Calculated properties

a free-standing (110) film of 6 cation layers cut from rutile (P42/mnm) TiO2, 2×1 cell, bare, doped with 2 N for O and 1 O vacancy per 38 Å² cell, dopants in the middle layers | PBEsol on r2SCAN+rVV10 geometries (remark: not checked against measurements) | N solution energy E_sol (NH3 as source, H2O as by-product): 2.626 eV per N | absolute change in vacuum-level offset upon doping: 0.19 eV
amorphous indium-gallium oxide (3:1 In:Ga), O atom (bonded to 2 In and 1 Ga; 3.41 Å from the defect) at two interstitial H from a split H2 (charge 0; as one H on metal and a hydroxyl; the metals nearest to either H are In at 1.9 Å, In at 2.4 Å, Ga at 2.4 Å, In at 2.5 Å and In at 2.9 Å) | r²SCAN (remark: such values missed their lab check; a learned potential made the glass) | ¹⁷O NMR quadrupolar coupling parameter C_Q: 5.00 MHz | electric field gradient asymmetry parameter: 0.09
HfZrO4 (space group Pc), Y_Zr–La_Hf pair, polar orthorhombic phase, Hf and Zr in alternate (001) planes, charge -1, spin 1/2, about C1 symmetry, nucleus: O with 2 Hf at 2.05 to 2.12 Å and 1 Zr at 2.17 Å, 2.71 Å from the atom with the most spin | HSE (remark: this charge is never the stable one; the defect's images may have set the spin's place) | ¹⁷O isotropic hyperfine coupling constant: -5.24 MHz | anisotropic ¹⁷O hyperfine coupling constant b (A∥ = a + 2b): -5.82 MHz | ¹⁷O CQ: 1.11 MHz | asymmetry parameter η: 0.61 | ∫(ρ↑ − ρ↓) dV over the atom's Voronoi cell: 0.032 electrons | Ns↑ − Ns↓ in the atom's PAW sphere: 0.001 electrons
clean m-HfO2(-111), C atom (bonded to H, O and 2 C) of intact adsorbed AlMe2(OiPr), θ = 0.76 nm⁻² | PBEsol ΔSCF on r2SCAN+rVV10 geometries (remark: not checked against measurements) | shift in carbon 1s binding energy from that of carbon bonded to H, O and 2 C in an isolated AlMe2(OiPr) molecule: -0.13 eV
the reactant complex of the gas-phase protolysis Sc(N(CH3)2)3 + HI → Sc(N(CH3)2)2I + HN(CH3)2, singlet | ωB97X-D3(BJ) | r_H–N (bond formed during the reaction): 4.59 Å | Mayer bond order for the hydrogen–nitrogen bond established in the course of the reaction: 0.02
gas-phase ligand-exchange reaction CoCl2 + AlI3 → CoClI + AlClI2 | ωB97M-V//ωB97X-D3(BJ) (remark: not checked against measurements) | reaction enthalpy ΔHr (298 K): -24.8 kJ mol⁻¹ | Gibbs free energy of reaction at 100 °C and 1 bar: -31.0 kJ mol⁻¹ | Gibbs free energy of reaction at 200 °C and 1 bar: -32.9 kJ mol⁻¹ | Gibbs free energy of reaction at 300 °C and 1 bar: -34.7 kJ mol⁻¹ | Gibbs free energy of reaction at 400 °C and 1 bar: -36.5 kJ mol⁻¹
B4 ZnO, Re_Zn, most stable geometry for each charge state | DD-r2SCAN (remark: not checked against measurements) | Ω_rel for q = +2 with EF at the valence-band maximum: 11.6 Å^3 | defect relaxation volume in charge state +2 at EF = E_CBM: 16.6 Å^3 | strain derivative of the defect formation energy, dE_f/dε, for biaxial tension in the (001) plane, q = +2, EF at the VBM: -216 meV/% | rate of change of the formation energy with uniaxial-stress tensile strain along [100], q = +2, Fermi energy at the valence band edge, lowest value over orientations: -84 meV/% | maximum strain derivative of the defect formation energy over orientations, uniaxial tension along [100], charge state +2, Fermi level at the VBM: -9 meV/%
amorphous gallium-zinc oxide (2:1 Ga:Zn), O atom (bonded to 2 Ga and 1 Zn; 3.47 Å from the defect) at interstitial H (charge -1; as a hydroxyl; nearest metals Ga at 2.4 Å, Ga at 2.4 Å, Ga at 2.6 Å, Ga at 2.9 Å and Ga at 3.0 Å) | HSE06 on r2SCAN geometries (remark: such values missed their lab check; a learned potential made the glass; metals trap two of the electrons; includes a lasting rearrangement of the glass) | ¹⁷O NMR quadrupolar coupling parameter C_Q: 5.43 MHz
reaction Zr(CH3)2Cp2* → Zr(CH3)Cp2* + CH3* on Si-terminated ZrSi2(021) (axes c < a < b) | harmonic transition-state theory on r2SCAN+rVV10//rev-vdW-DF2 (remark: the same calculation in rev-vdW-DF2 missed its lab check on barriers; the saddle is mainly another motion than the bond's breaking) | log10(kf/s⁻¹) at 200 °C: 7.1 | log10(kf/s⁻¹) at 300 °C: 8.1 | log10(kf/s⁻¹) at 400 °C: 8.8 | log₁₀(k_−1/s⁻¹), reverse step, per site with θ = 1 for each reacting adsorbate, T = 300 °C: -2.6 | log10 of the reactive sticking coefficient at 300 °C: 0.0
beta-Ga2O3, Cl_O–Be_Ga pair, most stable geometry for each charge state | r²SCAN (remark: not checked against measurements) | Ω_rel for q = +1 with EF at the valence-band maximum: 2.8 Å^3 | defect relaxation volume in charge state +1 at EF = E_CBM: 10.0 Å^3
β-SiC, N_i, defect charge +1, spin moment 2 μB, concentration 1·10²⁰ cm⁻³, neglecting scattering by free electrons and holes | PBEsol (partly with r2SCAN force constants) + T-matrix and Boltzmann transport (remark: the same calculation in r2SCAN missed its lab check on dopants that give free carriers; the defect's scattering is probably a little low; leaves out scattering by the defect's spin or reorientation; may not be converged in the phonon mesh; from a small supercell, whose images affect the defect strongly) | κph at room temperature for a 20 nm phonon-boundary scattering length: 30.5 W/(m·K) | κph at room temperature for a 100 nm phonon-boundary scattering length: 67.4 W/(m·K) | κph at room temperature for a 1000 nm phonon-boundary scattering length: 111 W/(m·K)
gaseous InMe2(OtBu), name: (tert-butoxo)dimethylindium | binary-encounter-Bethe (BEB) theory on G0W0 levels//ωB97X-D3(BJ) (remark: not checked against measurements) | electron-impact ionization rate constant (Maxwellian EEDF, Te = 2 eV): 6e-16 m³/s | electron-impact ionization rate constant (Maxwellian EEDF, Te = 3 eV): 4.9e-15 m³/s | electron-impact ionization rate constant (Maxwellian EEDF, Te = 5 eV): 3.2e-14 m³/s | electron-impact ionization rate constant (Maxwellian EEDF, Te = 10 eV): 1.7e-13 m³/s
amorphous indium-zinc oxide (1:3 In:Zn), Zn atom (with a share of the trapped electrons; neighbours O at 1.92, 1.99 and 2.13 Å; nearest metal Zn at 2.39 Å; 1.83 Å from the defect) at an O vacancy with one H 3.9 Å away (charge -1; as H on metal; the missing O was bonded to 1 In and 3 Zn; the metals nearest to the vacant site are Zn at 1.5 Å, Zn at 1.7 Å, Zn at 1.8 Å, Zn at 2.6 Å and Zn at 2.9 Å) | r²SCAN (remark: a learned potential made the glass; metals trap two of the electrons, and in HSE06 such forms are almost never as stable as charge +1) | change in atomic-sphere s occupancy Δns (same atom, with the defect minus without): 0.05
cubic In2O3, v_In–Mg_In pair, 6-fold O-coordinated In site (mean distance 2.18 Å) and 6-fold O-coordinated In site (mean distance 2.19 Å), total magnetic moment 4 μB for q = +2 and 3 μB for q = +1 | r²SCAN (remark: the same atoms are lower as another defect; one charge would lose its carrier to a band; the host itself traps this carrier about as well; this method missed its lab check) | (+2/+1) charge transition level above the VBM: -0.18 eV | (+2/+1) charge transition level below the CBM: 1.85 eV
InP (space group F-43m), ordered alloy with B on 1 of 8 In sites, neutral In7BP8 cell of symmetry F-43m, in shear on (111) along [11-2], other stresses relaxed | HSE06 on r2SCAN geometries (remark: not checked against measurements; earlier instabilities weren't tested) | estimated ideal shear strength (ISS) at the peak strain from r2SCAN: 4.72 GPa
reaction Al(acac)(CH3)2* → Al(CH3)2* + acac* on Al/Cu-terminated θ-CuAl2(101), acac: acetylacetonate | RPBE//rev-vdW-DF2 (remark: the barrier may be far too high, as the path may not begin at the reactant's lowest pose; DFT didn't follow the whole path; the reactant is unbound in this method, so this means little) | Ea from the adsorbed reactant: 0.50 eV